Relaxed structures from a DFT study of Mo on W's site next to interstitial H in WSe2 (P63/mmc); 2H polytype, at the measured lattice

They can include metastable forms, forms that only their symmetry keeps from distorting, and reference structures, such as a clean host or a free molecule. Many lattices were held, and may come from another functional. Learned potentials proposed many of the starting structures, and made any amorphous part.

A supercell with the defect (1 H, 1 Mo, 48 Se and 23 W atoms, charge +1), relaxed in r2SCAN:
73
Lattice="-9.846 5.6846 0 -9.846 -5.6846 0 3.282 0 12.96" pbc="T T T"
Se -8.198 -4.746 1.571
Se -13.117 -1.893 1.571
Se -9.839 -1.898 1.562
Se -6.559 -1.93 1.555
Se -3.276 -1.894 1.569
Se -14.759 0.936 1.572
Se -11.49 0.949 1.569
Se -8.231 0.958 1.555
Se -4.895 0.961 1.556
Se -1.629 0.954 1.571
Se -9.845 3.796 1.568
Se -6.56 3.786 1.564
W -9.828 -3.784 3.24
W -6.555 -3.809 3.24
W -14.759 -0.96 3.24
W -8.215 -0.963 3.239
W -4.906 -0.956 3.24
Mo -11.473 -0.944 3.239
W -1.636 -0.941 3.238
H -6.567 -0.003 3.239
W -13.121 1.896 3.239
W -9.858 1.904 3.238
W -6.562 1.908 3.239
W -3.265 1.905 3.24
W -8.198 4.73 3.239
Se -8.198 -4.748 4.908
Se -13.116 -1.893 4.908
Se -9.839 -1.897 4.917
Se -6.558 -1.929 4.924
Se -3.274 -1.895 4.909
Se -14.758 0.937 4.907
Se -11.487 0.95 4.908
Se -8.232 0.959 4.92
Se -4.895 0.962 4.925
Se -1.627 0.952 4.906
Se -9.846 3.796 4.908
Se -6.559 3.787 4.914
Se -9.86 -3.788 8.055
Se -6.578 -3.79 8.056
Se -14.783 -0.946 8.055
Se -11.501 -0.947 8.056
Se -8.218 -0.946 8.056
Se -4.937 -0.946 8.056
Se -1.655 -0.947 8.056
Se -13.141 1.896 8.055
Se -9.861 1.896 8.056
Se -6.578 1.895 8.056
Se -3.295 1.896 8.056
Se -8.219 4.738 8.056
W -8.22 -4.737 9.721
W -13.143 -1.894 9.721
W -9.861 -1.894 9.721
W -6.579 -1.894 9.721
W -3.297 -1.894 9.721
W -14.784 0.948 9.721
W -11.502 0.948 9.721
W -8.221 0.948 9.721
W -4.938 0.948 9.721
W -1.655 0.948 9.721
W -9.861 3.791 9.721
W -6.579 3.79 9.721
Se -9.858 -3.787 11.386
Se -6.578 -3.789 11.387
Se -14.781 -0.945 11.387
Se -11.501 -0.947 11.387
Se -8.218 -0.946 11.386
Se -4.935 -0.945 11.386
Se -1.655 -0.947 11.387
Se -13.141 1.896 11.386
Se -9.859 1.897 11.387
Se -6.579 1.896 11.386
Se -3.295 1.896 11.386
Se -8.218 4.738 11.386

A supercell with the defect (1 H, 1 Mo, 48 Se and 23 W atoms, charge +1), relaxed in HSE06:
73
Lattice="-9.846 5.6846 0 -9.846 -5.6846 0 3.282 0 12.96" pbc="T T T"
Se -8.196 -4.746 1.584
Se -13.113 -1.892 1.586
Se -9.84 -1.896 1.575
Se -6.557 -1.928 1.57
Se -3.272 -1.895 1.583
Se -14.756 0.937 1.585
Se -11.487 0.947 1.585
Se -8.229 0.959 1.572
Se -4.893 0.962 1.571
Se -1.626 0.953 1.585
Se -9.843 3.796 1.584
Se -6.557 3.788 1.578
W -9.827 -3.782 3.24
W -6.553 -3.808 3.24
W -14.757 -0.959 3.241
W -8.215 -0.963 3.24
W -4.903 -0.956 3.241
Mo -11.471 -0.945 3.24
W -1.634 -0.941 3.241
H -6.566 -0.002 3.241
W -13.118 1.895 3.24
W -9.857 1.904 3.24
W -6.56 1.91 3.241
W -3.262 1.906 3.241
W -8.195 4.731 3.241
Se -8.196 -4.746 4.897
Se -13.112 -1.891 4.895
Se -9.84 -1.896 4.904
Se -6.557 -1.928 4.911
Se -3.271 -1.895 4.899
Se -14.756 0.938 4.895
Se -11.486 0.947 4.895
Se -8.229 0.958 4.909
Se -4.893 0.962 4.911
Se -1.625 0.953 4.896
Se -9.843 3.795 4.898
Se -6.556 3.789 4.904
Se -9.862 -3.789 8.066
Se -6.58 -3.79 8.067
Se -14.786 -0.947 8.066
Se -11.503 -0.948 8.067
Se -8.221 -0.947 8.067
Se -4.94 -0.947 8.067
Se -1.657 -0.947 8.067
Se -13.144 1.896 8.067
Se -9.863 1.896 8.067
Se -6.58 1.895 8.067
Se -3.298 1.896 8.067
Se -8.221 4.738 8.067
W -8.222 -4.737 9.719
W -13.145 -1.894 9.719
W -9.863 -1.894 9.72
W -6.581 -1.895 9.72
W -3.299 -1.895 9.719
W -14.786 0.948 9.719
W -11.504 0.947 9.72
W -8.222 0.948 9.719
W -4.94 0.948 9.72
W -1.657 0.948 9.72
W -9.863 3.79 9.72
W -6.581 3.79 9.72
Se -9.86 -3.788 11.372
Se -6.58 -3.79 11.373
Se -14.784 -0.946 11.372
Se -11.503 -0.947 11.373
Se -8.22 -0.946 11.372
Se -4.938 -0.946 11.372
Se -1.657 -0.947 11.373
Se -13.143 1.895 11.372
Se -9.861 1.896 11.372
Se -6.58 1.895 11.372
Se -3.297 1.896 11.372
Se -8.22 4.738 11.372

A supercell with the defect (1 H, 1 Mo, 48 Se and 23 W atoms, charge +1), relaxed in PBEsol:
73
Lattice="-9.846 5.6846 0 -9.846 -5.6846 0 3.282 0 12.96" pbc="T T T"
Se -8.198 -4.746 1.567
Se -13.113 -1.891 1.568
Se -9.842 -1.897 1.558
Se -6.558 -1.929 1.554
Se -3.273 -1.895 1.566
Se -14.758 0.936 1.568
Se -11.489 0.946 1.567
Se -8.228 0.958 1.553
Se -4.894 0.961 1.554
Se -1.628 0.953 1.567
Se -9.844 3.796 1.565
Se -6.558 3.789 1.56
W -9.827 -3.784 3.24
W -6.554 -3.809 3.241
W -14.756 -0.959 3.24
W -8.216 -0.963 3.239
W -4.903 -0.957 3.241
Mo -11.471 -0.944 3.239
W -1.634 -0.94 3.239
H -6.566 -0.003 3.239
W -13.119 1.894 3.24
W -9.857 1.904 3.238
W -6.56 1.911 3.24
W -3.262 1.906 3.24
W -8.197 4.73 3.24
Se -8.197 -4.747 4.913
Se -13.111 -1.891 4.911
Se -9.842 -1.896 4.921
Se -6.558 -1.928 4.927
Se -3.271 -1.896 4.914
Se -14.757 0.937 4.912
Se -11.486 0.947 4.911
Se -8.229 0.958 4.923
Se -4.894 0.962 4.927
Se -1.626 0.953 4.912
Se -9.845 3.795 4.913
Se -6.556 3.789 4.92
Se -9.861 -3.789 8.051
Se -6.579 -3.79 8.052
Se -14.784 -0.947 8.051
Se -11.502 -0.947 8.052
Se -8.22 -0.947 8.051
Se -4.938 -0.946 8.052
Se -1.656 -0.947 8.052
Se -13.142 1.896 8.051
Se -9.862 1.896 8.051
Se -6.579 1.895 8.052
Se -3.297 1.896 8.052
Se -8.22 4.738 8.051
W -8.222 -4.737 9.72
W -13.145 -1.894 9.72
W -9.863 -1.894 9.72
W -6.58 -1.894 9.721
W -3.299 -1.895 9.72
W -14.785 0.948 9.72
W -11.503 0.948 9.72
W -8.222 0.948 9.72
W -4.94 0.948 9.72
W -1.657 0.948 9.72
W -9.863 3.79 9.72
W -6.58 3.79 9.72
Se -9.86 -3.787 11.39
Se -6.579 -3.789 11.39
Se -14.783 -0.945 11.39
Se -11.502 -0.947 11.39
Se -8.219 -0.947 11.389
Se -4.937 -0.945 11.39
Se -1.657 -0.946 11.389
Se -13.142 1.895 11.389
Se -9.86 1.897 11.39
Se -6.58 1.896 11.389
Se -3.296 1.896 11.389
Se -8.219 4.738 11.389

A supercell with the defect (1 H, 1 Mo, 48 Se and 23 W atoms, charge +1), relaxed in RPBE:
73
Lattice="-9.846 5.6846 0 -9.846 -5.6846 0 3.282 0 12.96" pbc="T T T"
Se -8.203 -4.744 1.546
Se -13.118 -1.889 1.549
Se -9.847 -1.896 1.538
Se -6.561 -1.926 1.533
Se -3.276 -1.893 1.545
Se -14.762 0.939 1.548
Se -11.492 0.948 1.549
Se -8.232 0.959 1.534
Se -4.899 0.963 1.534
Se -1.633 0.955 1.549
Se -9.848 3.797 1.545
Se -6.562 3.791 1.54
W -9.832 -3.782 3.24
W -6.559 -3.807 3.24
W -14.761 -0.957 3.24
W -8.221 -0.963 3.239
W -4.905 -0.956 3.241
Mo -11.476 -0.943 3.239
W -1.638 -0.939 3.24
H -6.57 -0.001 3.239
W -13.123 1.898 3.24
W -9.859 1.905 3.239
W -6.564 1.915 3.24
W -3.267 1.908 3.24
W -8.201 4.733 3.239
Se -8.202 -4.745 4.933
Se -13.117 -1.889 4.931
Se -9.846 -1.894 4.94
Se -6.562 -1.926 4.946
Se -3.275 -1.894 4.936
Se -14.761 0.94 4.931
Se -11.49 0.948 4.93
Se -8.231 0.959 4.944
Se -4.899 0.963 4.947
Se -1.631 0.955 4.931
Se -9.847 3.797 4.933
Se -6.561 3.791 4.939
Se -9.857 -3.791 8.032
Se -6.575 -3.792 8.031
Se -14.78 -0.948 8.032
Se -11.498 -0.949 8.031
Se -8.216 -0.948 8.031
Se -4.934 -0.948 8.032
Se -1.652 -0.949 8.031
Se -13.138 1.894 8.031
Se -9.858 1.895 8.032
Se -6.575 1.893 8.031
Se -3.292 1.894 8.031
Se -8.216 4.736 8.031
W -8.217 -4.739 9.721
W -13.14 -1.897 9.721
W -9.859 -1.896 9.72
W -6.577 -1.897 9.72
W -3.294 -1.897 9.721
W -14.782 0.946 9.72
W -11.499 0.945 9.72
W -8.218 0.946 9.72
W -4.936 0.947 9.72
W -1.653 0.945 9.72
W -9.859 3.789 9.72
W -6.577 3.788 9.72
Se -9.856 -3.789 11.409
Se -6.574 -3.79 11.411
Se -14.779 -0.947 11.409
Se -11.497 -0.948 11.411
Se -8.215 -0.949 11.409
Se -4.933 -0.947 11.409
Se -1.651 -0.948 11.411
Se -13.137 1.892 11.409
Se -9.856 1.895 11.409
Se -6.575 1.895 11.41
Se -3.292 1.893 11.409
Se -8.215 4.735 11.409
